trilithium tantalate (Li₃TaO₄) [P2/c, #13] by r²SCAN -> total magnetic moment per atom 0.00 Bohr magnetons per atom
ScTi₃C₄ [R3̄m, #166] by r²SCAN -> E_form -0.81 eV per atom
K₇AgV₈Te₈O₄₈ [P3̄, #147] by HSE06 -> computed Eg (with SOC) 2.29 eV
KYMgCdSeS₃ [R3m, #160] by HISS -> computed HISS band gap 3.25 eV, computed excess of the smallest direct bandgap over the fundamental bandgap at the HISS level 0.06 eV
Ba₂O [Pa3̄, #205] by r²SCAN -> V/N 27.7 Å³ per atom
Li₂CaMg₂HfN₄ [P3̄m1, #164] by HSE06 -> computed lowest direct bandgap 2.58 eV
OsGe₂₀Te₂ [P3̄m1, #164] by r²SCAN+rVV10 -> total magnetic moment per atom 0.00 Bohr magnetons per atom
scandium digermanide (ScGe₂) [Fddd, #70] by r²SCAN -> E_form -0.42 eV per atom
Cu₂GaAlO₄ [Pbcn, #60] by HSE06 -> total magnetic moment per atom 0.00 Bohr magnetons per atom
InHf₄S₈ [F4̄3m, #216] by r²SCAN -> total magnetic moment per atom 0.00 Bohr magnetons per atom
Cu16Zn7PdSi8Te16S16 [P2] by r²SCANh -> E_form -0.44 eV per atom
NbAlB [Cmcm, #63] by r²SCAN -> computed Eg 0.00 eV